DFT results

We ran r2SCAN on tetragonal Nb3WRh4Ni8 (space group I4/mmm) and found that its density of states within about 0.4 eV of the Fermi level is 0.789 states/eV per atom and its energy of mixing from WRhNi2 and NbRhNi2 in the P4/mmm structure is 4.023 meV/atom.
We ran BEEF-vdW on CdSnBi2 (space group I-42d) and found that its density of states within about 0.4 eV of the Fermi level is 0.171 states/eV per atom.
When a neutral Cd-on-Yb antisite in YbCu4Cd (space group F-43m) (24-atom cell) is calculated with MS2 (remark: doubtful), the density of states within about 0.4 eV of the Fermi level is 0.414 states/eV per atom.
We ran PBEsol on a Ni_Fe (q = 0) center (next to 1 Co and 11 Ni) in monoclinic Fe4CoNi11 (space group C2/m) (48 atoms per supercell) and found that its density of states within about 0.4 eV of the Fermi level is 0.892 states/eV per atom, its spin polarisation near the Fermi level is -56.61 %, its net spin moment of the cell is 56.66 μB and its largest spin moment on one atom is 2.862 μB.
When orthorhombic Y5Ga2Sn (space group Fmmm) is calculated with r2SCAN, the density of states within about 0.4 eV of the Fermi level is 0.888 states/eV per atom.
When trigonal Cu2Ru10Ir15Co9 (space group P31m) (middle impurity pair) is calculated with PBEsol, the density of states within about 0.4 eV of the Fermi level is 1.091 states/eV per atom, the spin polarisation near the Fermi level is -1.63 %, the net spin moment of the cell is 13.23 μB, the largest spin moment on one atom is 1.546 μB and the interaction energy of the pair (negative for attraction) is 0.029 eV.
We ran PBEsol+D3(BJ) on orthorhombic Sr2Cu3O5 (space group Cmmm) and found that its density of states within about 0.4 eV of the Fermi level is 0.272 states/eV per atom.
When Be substituting for Au in L12 AuCu3 (space group Pm-3m) (1 in 8) is calculated with r2SCAN (remark: doubtful), the density of states within about 0.4 eV of the Fermi level is 0.295 states/eV per atom.
We ran LDA on orthorhombic RhCuZn6 (space group Pmm2) and found that its density of states within about 0.4 eV of the Fermi level is 0.296 states/eV per atom.
We ran HSE06 on a V_Rh (q = 0) center in tetragonal Sr2Rh2GeSi (space group P4mm) (24 atoms per supercell) and found that its density of states within about 0.4 eV of the Fermi level is 0.484 states/eV per atom.
When a neutral Al vacancy (site 1 of 6) in WAl3 (space group C2/m) (32-atom cell) is calculated with HSE03, the density of states within about 0.4 eV of the Fermi level is 0.281 states/eV per atom.
We ran r2SCAN on MoCu5 (space group P4/mmm) (remark: doubtful) and found that its density of states within about 0.4 eV of the Fermi level is 0.460 states/eV per atom.
We ran HSE12s+SOC on orthorhombic LaAl2Si2 (space group Fmmm) and found that its density of states within about 0.4 eV of the Fermi level is 0.457 states/eV per atom.
When a Fe_Ni center in cubic Rh2NiSn (space group Fm-3m) (substituted fraction x = 1/8) is calculated with r2SCAN (remark: doubtful: the cells may be in different spin or electronic states, so their differences needn't come from the stated change), the density of states within about 0.4 eV of the Fermi level is 0.762 states/eV per atom, the spin polarisation near the Fermi level is -61.47 % and the net spin moment of the cell is 12.78 μB.
When a neutral Ag-on-Sc antisite in Sc2FeAg (space group P4/mmm) (32-atom cell) is calculated with r2SCAN, the density of states within about 0.4 eV of the Fermi level is 0.505 states/eV per atom.
When tetragonal Y2Ir4Ge3Si (space group P-4m2) is calculated with mTASK, the density of states within about 0.4 eV of the Fermi level is 0.395 states/eV per atom.